DFT results

formula; space group; case; theory; remark; result
Sr2TiCoO6; P4/mmm; +4.5% uniaxial strain along [001], other dimensions held; GGA-PBEsol; -; "mean distance to the nearest neighbour 2.066 Å; shortest distance from Sr to its first shell of neighbours 2.687 Å; longest distance from Sr to its first shell of neighbours 2.770 Å"
SnZnSe2; R-3m; -; GGA-PBE; without LO-TO splitting; highest zone-center phonon 148 cm-1